{"compound": "Hf₂Zr₂C₃N", "space_group": "R3̄m", "system": "neutral N antisite on the C site (NC) (next to 3 Hf and 3 Zr), relative to the pure elements, supercell of 32 atoms", "method": "PET-OMAD-S (machine-learned potential)", "defect formation energy [eV]": -2.2}
{"compound": "CaY₂Se₄", "space_group": "P2/m", "expt.": "CaY2Se4 (Yb3Se4 type): density = 4.47 g/cm³ (X-ray)", "method": "DFT (PBEsol)", "mass per unit volume [g/cm^3]": 4.620, "average nearest-neighbor distance [Å]": 2.834, "a [Å]": 6.955, "b-axis length [Å]": 4.079, "c lattice constant [Å]": 7.108, "lattice angle β of the conventional cell [°]": 108.0}
{"compound": "GaSb", "system": "slab cut parallel to the (110) plane, ≈9-Å-thick layer", "method": "DFT (PBE)", "electron affinity χ [eV]": 3.9}
{"compound": "α-quartz SiO₂", "space_group": "P3₂21", "expt.": "formation enthalpy = -910.94 kJ/mol, or -3.1471 eV/atom (alpha, 298 K)", "method": "r2SCAN meta-GGA", "remark": "doubtful: it includes the strain energy of another functional's geometry", "formation energy per atom [eV per atom]": -3.1}
{"compound": "MoSTe", "space_group": "P3̄m1", "system": "N substituting for S (NS), at a (0001) biaxial strain of -0.8% (ordered structure's axes), site fraction 1/8", "method": "PBE+D3(BJ)", "substitution energy [eV]": 1.8}
{"compound": "VWMoSi₆ (100)", "space_group": "Fmm2", "system": "6.7 Å thick film", "method": "DFT (PBE)", "electron work function [eV]": 4.3}
{"compound": "Sc₂AlInN₄", "space_group": "Cm", "method": "DFT (PBE)", "electron effective mass m* [m₀]": 0.53}
{"compound": "ScIn₅N₆", "space_group": "R3", "system": "O substituting for N (ON) (site 3 of 4), 1/12 substitution", "method": "DFT (PBEsol)", "computed largest spacing between adjacent energy levels near the Fermi level [eV]": 0.231, "computed HOMO-LUMO gap [eV]": 0.000}
{"compound": "ScGaS₃", "space_group": "P3m1", "system": "2D form, thickness 1 layer", "method": "DFT-LDA", "cleavage energy E_cl [J m-2]": 0.3}
{"compound": "WGe₂", "space_group": "I4/mmm", "method": "DFT (PBEsol)", "density of states within about 0.4 eV of the Fermi energy [states/eV per atom]": 0.292}
{"compound": "Ti2Ga", "space_group": "P63/mmc", "system": "Ge substituting for Ga, 1 in 12", "method": "r²SCAN+SOC", "remark": "doubtful: it includes the strain energy of another functional's geometry", "substitution energy [eV]": -0.5}
{"compound": "GeSc₂Sb₂Te₇", "space_group": "P3m1", "system": "I substituting for Te (ITe) (site 3 of 7), 1/21 substitution", "method": "rVV10", "substitution energy [eV]": -0.3}
{"compound": "Al₂InGaO₆", "space_group": "P3̄m1", "system": "neutral O interstitial (Oᵢ), relative to the pure elements, supercell of 30 atoms", "method": "DFT (PBEsol)", "remark": "doubtful: it includes the strain energy of another functional's geometry", "defect formation energy [eV]": 1.6}
{"compound": "Hf₂CN (100)", "space_group": "C2/m", "system": "14.6 Å thick film", "method": "DFT (PBEsol)", "remark": "doubtful: it includes the strain energy of another functional's geometry", "surface energy γ [J m-2]": 3.6}
{"compound": "TaSi₅C₆", "space_group": "P3m1", "system": "N substituting for C (NC) (site 3 of 6), 1/24 substitution", "method": "PET-OMat-S (machine-learned potential)", "substitution energy [eV]": -1.2}
{"compound": "stannite CuZn₂GaS₄", "system": "Sn substituting for Ga (SnGa), 1/4 substitution", "method": "WC", "remark": "doubtful: it includes the strain energy of another functional's geometry", "substitution energy [eV]": 1.8}